Computed values

Calculations on Ta4V9 in R-3m with r2SCAN yield a K_0 of 196 GPa.